Computed values

MnCuLiO4 (space group Imma, orthorhombic), (110) surface plane | RPBE | hydrogen adsorption energy calculated with the RPBE functional -1.55 eV
Bi2SeS2 (space group Pnma) | the study of doping limits (r²SCAN+rVV10, against HSE06's band edges) | p-type pinning level E_pin − E_VBM 0.34 eV | EC − EF at the n-type doping limit -0.04 eV | larger of the doping-limit offsets EC − E_lim(n) and E_lim(p) − EV 0.34 eV
RhYGe (space group Pnma, orthorhombic), (201) surface plane | DFT (r2SCAN) | surface formation energy 1.5 J m⁻²
HfZr2C2 (space group Fddd) | DFT (r2SCAN) | formation enthalpy -0.9 eV per atom
NaAlTe2 (space group I-42d), (211) surface | DFT (r2SCAN) | surface formation energy 0.4 J m⁻²
Al2FeLi3O6 (space group C2/m, monoclinic) | hybrid DFT (HSE06) | computed Eg 3.8 eV
Al2Ni6Gd3 (space group Im-3m, cubic) | DFT (r2SCAN) | crystal density 8.23 g/cm3 | energy above the convex hull of competing phases -16 meV atom⁻¹ | atomization energy per atom 4.77 eV per atom | electronic density of states at the Fermi level N(EF) 0.38 per eV per atom
GaRb3O3 (space group C2/m, monoclinic) | DFT (r2SCAN) | crystal density 4.42 g/cm3 | energy above the convex hull of competing phases -30 meV atom⁻¹ | atomization energy per atom 3.65 eV per atom